DFT results

Formula  Space group  Theory  Sn-site V_zz [×10²¹ V/m²]  EFG asymmetry parameter η at the Sn site  Si-site V_zz [×10²¹ V/m²]  EFG asymmetry parameter η at the Si site
SnSi2Te6  C2/c  r2SCAN+rVV10  -7.35  0.18  0.53  0.68